Q: What does DD-r2SCANH with spin-orbit coupling give for MgCdTe2 in P-4m2?
A: The theoretical energy band gap is 2.6 eV.